{"formula": "SiO2 on (11-20) 4H-SiC", "case": "Si atom (bonded to 2 O at 1.65 to 1.66 Å, 1 C at 1.89 Å and 1 Si at 2.33 Å; 1.6 Å from the defect's centre; 0.7 Å into the amorphous SiO2 from the interface) at an O vacancy (charge 0; 2.0 Å into the amorphous SiO2 from the interface) in a stack", "xc": "r2SCAN ΔSCF on HSE06 geometries", "remark": "atoms' shifts narrowly missed their lab check; one small model of the interface; the frozen core made Si's shifts 12% too large in test molecules; includes this model's interface dipole", "ΔBE(Si 2p) vs. the interior average of defect-free 4H-SiC [eV]": 0.83}
{"formula": "Si(111) with an overlayer of SiO2", "case": "Si atom (bonded to 4 Si at 2.38 to 2.48 Å; 1.4 Å from the defect's centre; 0.4 Å into the Si from the interface) at an O vacancy (charge 0; 1.0 Å into the amorphous SiO2 from the interface) in a stack", "xc": "r2SCAN ΔSCF on HSE06 geometries", "remark": "atoms' shifts narrowly missed their lab check; one small model of the interface; the frozen core made Si's shifts 12% too large in test molecules", "ΔEB(Si 2p) relative to the same atom in the defect-free system [eV]": -0.69}
{"formula": "4H-SiC", "sg": "P63mc", "case": "complex formed by aluminum incorporated on the silicon sublattice and a native carbon interstitial (Al_Si–C_i), 4H polytype, charge +3, on the Si site with 4 C at 1.88 to 1.89 Å, atom: Si with 3 C at 1.81 to 1.86 Å, 2.7 Å from the defect", "xc": "PBEsol ΔSCF on r2SCAN geometries", "remark": "such values missed their lab check; the frozen core may make Si's shifts 10 to 20% too large", "Si 2p binding energy shift with respect to the corresponding site in the pristine bulk [eV]": 1.89, "Si 2p core-level shift with respect to the site-averaged pristine bulk value [eV]": 1.91}
{"formula": "Si(001) with an overlayer of Si4O5N2", "case": "Si atom (bonded to 2 O at 1.63 Å and 2 N at 1.71 to 1.78 Å; bonded to the added O; 4.1 Å into the amorphous Si4O5N2 from the interface) at a Si dangling bond (backed by two N and one O) with added OH (charge 0; 4.2 Å into the amorphous Si4O5N2 from the interface) in a stack", "xc": "r2SCAN ΔSCF on HSE06 geometries", "remark": "atoms' shifts narrowly missed their lab check; one small model of the interface; the frozen core made Si's shifts 12% too large in test molecules", "ΔEB(Si 2p) relative to the same atom in the defect-free system [eV]": 0.59}